First-principles data

formula & symmetry & theory & result \\
\hline
Bi2CdGeO6 & Pbcn & r²SCAN & electron mass (along c) 0.35 m_e; electron mass (along b) 0.41 m_e; electron mass (along a) 0.43 m_e \\
C10H10O4 & P-1 & r2SCAN+rVV10 & electron mass (at 4° from a) 2.1 m_e; electron mass (at 12° from the normal to the ab plane) 3.8 m_e \\
MgFe2Cl8 & C2/m & r2SCAN+U+rVV10 & electron mass (along c) 8.8 m_e \\
MgSrCs2As2 & P-4m2, no. 115 & r2SCAN+rVV10 & electron mass (in the ab plane) 0.20 m_e; electron mass (along c) 0.29 m_e \\
AcSr2KTe4 & P2/m, no. 10 & r2SCAN+rVV10 & electron mass (along b) 0.29 m_e; electron mass (along [101]) 0.31 m_e; electron mass (along [10−1]) 3.5 m_e \\
KHC3O2 & P21/c & r²SCAN & electron mass (at 8° from [101]) 5.2 m_e; electron mass (at 22° from a) 12 m_e \\
PbSn2Br6 & R-3m & r2SCAN+rVV10 & electron mass (in the ab plane) 0.34 m_e; electron mass (along c) 9.2 m_e \\
sodium pentafluorotellurate(IV) & Pnma, no. 62 & r²SCAN & electron mass (along b) 0.91 m_e; electron mass (along c) 1.2 m_e; electron mass (along a) 1.3 m_e \\
Ra2Cu2CmNbO8 & P4/mmm, no. 123 & r²SCAN & electron mass (in the ab plane) 0.71 m_e; electron mass (along c) 9.9 m_e \\
Ba3Sr2CaTe6 & C2/m & r2SCAN+rVV10 & electron mass (at 18° from c) 0.37 m_e; electron mass (across that direction) 0.38 m_e \\
YCe2Cs3S6 & C2/m, no. 12 & r2SCAN+rVV10 & electron mass (along b) 0.62 m_e; electron mass (at 8° from a) 0.63 m_e; electron mass (at 8° from the normal to the ab plane) 0.66 m_e \\
Mn2K3Br3Cl4 & Immm, no. 71 & r2SCAN+U+rVV10 & electron mass (along b) 0.58 m_e; electron mass (along a) 0.67 m_e; electron mass (along c) 3.2 m_e \\